{"formula": "a free-standing (11-20) film of 5 cation layers cut from wurtzite (P63mc) ZnO", "case": "bare", "xc": "r²SCAN+rVV10", "remark": "not checked against measurements", "surface stress along the 5.20 Å cell edge (tensile positive) [N/m]": -0.80, "in-plane surface stress normal to the 5.20 Å lattice vector (positive = tensile) [N/m]": -0.27, "magnitude of the shear component of the surface stress along the 5.20 Å axis [N/m]": 0.00}
{"formula": "vacuum-separated ZrO2 (100) slab containing 8 cation planes and constructed from the tetragonal structure (space group P42/nmc)", "case": "indices w.r.t. 3.6×3.6×5.2 Å cell, O swapped for 2 F on both sides, 1× per side per 37 Å²", "xc": "r²SCAN+rVV10", "remark": "not checked against measurements; it may have no barrier to the lower form; only metastable", "surface stress along the 5.20 Å cell edge (tensile positive) [N/m]": -0.89, "in-plane surface stress normal to the 5.20 Å lattice vector (positive = tensile) [N/m]": 2.11, "magnitude of the shear component of the surface stress along the 5.20 Å axis [N/m]": 0.70}